First-principles data

Q: What does DFT-r2SCAN give for a Hf dopant on a Zr site in hexagonal ZrMoN$_2$ [P$\bar{6}$m2, no. 187] (dopant: Hf, 25%)?
A: The cell length a is 2.984 angstrom, the lattice parameter c is 5.662 angstrom, the average bond length at the dopant site (6 nearest neighbors) is 2.295 angstrom and the relative change in volume per atom is -0.558 %.